## amorphous SiO<sub>2</sub> with 4.1 OH/nm², band of the O-H stretch of weakly hydrogen-bonded OH bonded to Hf and Si (one mode per cell) at the reacting site before the step O-H* + (O)2HfCl2* → (O)3HfCl* + HCl (earlier: HfCl4 binds at O-H and loses Cl as HCl, then the grafted group loses Cl as HCl to another O-H), 1.5 nm² supercell
rev-vdW-DF2 results
remark: not checked against measurements; one small patch, and a learned potential made the glass
infrared intensity (per cell, field normal to the surface): 62 km/mol